Computed values

r²SCAN predicts that Ca4PbTe5 [I4/mmm] has a volume of 33 Å^3/atom.
HSE predicts that Hg_Al (site 1 of 2) in Nb12MoAl3 [Pmmm] (1-in-6 replacement) has an energy of substitution of 1.0 eV.
GGA-PBEsol gives the (001) facet of Sr5Ga2 [C2/c] (t_film = 4.0 Å) a N(E) within ~0.2 eV of E_F of 1.520 states/eV per atom.
rVV10 gives HfTi5Te18 [P1] a N(E) within ~0.4 eV of E_F of 0.407 states/eV per atom and a ΔE_mix vs. P21/m HfTe3 and P21/m TiTe3 of 2.461 meV per atom.
r²SCAN predicts that a neutral Sb-on-Ir antisite in LaIrSbO [P4/nmm] (32-atom cell) has a N(E) within ~0.4 eV of E_F of 0.270 states/eV per atom.
rev-vdW-DF2 predicts that YRh2B2C [I4/mmm] has a computed band gap of 0.0 eV.
r2SCAN+D3(BJ) predicts that a neutral Sb-on-P antisite (site 1 of 3) in GaAlPSb [P3m1] (48-atom cell, from the pure elements) has a formation energy of 0.6 eV.
GGA-PBEsol gives Li2MnBr2Cl2 [Pmm2] an incompressibility of 24 GPa.
HSE gives the (100) facet of MgCdS2 [Pna21] (t_film = 7.1 Å) a surface energy per unit area of 0.5 J/m2.
HSEsol predicts that the (11-20) facet of Cd4HgSe5 [R3m] (t_film = 4.3 Å) has a computed band gap of 2.5 eV.
GGA-PBEsol predicts that the (11-20) facet of U2PN2 [P-3m1] (t_film = 5.6 Å) has an electron work function of 2.9 eV.
GGA-PBEsol predicts that the (11-20) facet of Sc4NiCu2Ga [R-3m] (t_film = 6.8 Å) has a N(E) within ~0.2 eV of E_F of 0.878 states/eV per atom.
MACE-MPA-0 (machine-learned potential) predicts that Sn_Mg in BaCa4Mg [P4/mmm] (1-in-4 replacement) has an energy of substitution of -1.3 eV.
PBEsol+DMFT predicts that Se_S (site 2 of 2) in MnCr2GeS6 [R3] (1-in-18 replacement) has a largest lasting magnetic moment of any d shell in the paramagnetic regime of 2.930 μB and a highest instantaneous on-site magnetic moment of the d electrons of 3.204 μB.
LDA predicts that CoTaNbSe6 [Cm] (remark: doubtful: it includes the strain energy of another functional's geometry) has a ΔE_mix vs. C2/m CoTa2Se6 and C2/m CoNb2Se6 of -0.117 meV per atom.
r2SCAN+D4 gives a neutral S vacancy (site 2 of 3) in NaAlP2S6 [Fdd2] (40-atom cell, from the pure elements) a formation energy of 1.8 eV.
r²SCAN gives Zr3WC4 [R-3m] an a of 3.262 Å and a c-axis lattice parameter of 31.96 Å.
r²SCAN gives Zn substituting for Ga in CaGaAlS4 [C2/c] (1 in 6) an a of 7.482 Å, a lattice parameter b of 11.35 Å, a c-axis lattice parameter of 7.509 Å, an average bond length at the dopant site (4 nearest neighbors) of 2.352 Å and a relative change in volume per atom of -0.011 %.
rev-vdW-DF2 predicts that Sb4ScBi3Se6Te6 [Pm] has a volume of 30 Å^3/atom.
r²SCAN gives a neutral Mo-on-Hf antisite in HfMoN2 [P-6m2] (32-atom cell) an average nearest-neighbor outward relaxation at the defect site of 0.046 Å and a maximum host-atom displacement of 0.257 Å.
r²SCAN predicts that the (110) facet of Heusler Co2MnGa [Fm-3m] (t_film = 8.0 Å) (remark: doubtful) has an electron work function of 4.7 eV.
GGA-PBEsol predicts that the (11-20) facet of GePbC [P-3m1] (t_film = 5.8 Å) has a surface energy per unit area of 0.8 J/m2.
GGA-PBEsol gives a neutral Sb vacancy in Zr6GeSb2 [P31m] (27-atom cell) a N(E) within ~0.4 eV of E_F of 0.686 states/eV per atom.
LDA predicts that a 2D sheet of YCuMnTe3 [Cmcm] (layer count 2) (remark: doubtful) has an electron work function of 4.7 eV.
MACE-MPA-0 (machine-learned potential) gives neutral Vac_P in In3AlN3P [P3m1] (pure-element reservoirs, 32-atom supercell) a formation energy of -0.2 eV.
r2SCAN+rVV10 gives the (010) facet of CsPbAs [R3m] (t_film = 6.5 Å) a surface energy per unit area of 0.4 J/m2.
HSE gives W_Hf (site 1 of 4) in TiHf4NbC6 [P3m1] (1-in-16 replacement) (remark: doubtful) an energy of substitution of 1.9 eV.
r2SCAN+rVV10 predicts that the (010) facet of CaSn2Se3 [C2/m] (t_film = 12.7 Å) has a valence band maximum below the vacuum level of 5.0 eV.
GGA-PBEsol predicts that neutral Vac_Ga (site 3 of 3) in Ga3Al2N4P [Cm] (pure-element reservoirs, 30-atom supercell) has a formation energy of 2.4 eV.
GGA-PBEsol gives Cl substituting for P in TiPt5P [P4/mmm] (1 in 4) a N(E) within ~0.4 eV of E_F of 0.526 states/eV per atom.
r²SCAN gives Bi_Mn in LaMn2SiN [Cmcm] (1-in-12 replacement) (remark: not the ground state; doubtful: it includes the strain energy of another functional's geometry) an energy of substitution of 2.0 eV.
SOGGA predicts that BaMnRhP2 [I-4m2] (remark: doubtful: it includes the strain energy of another functional's geometry) has a heat of formation of -1.0 eV atom⁻¹.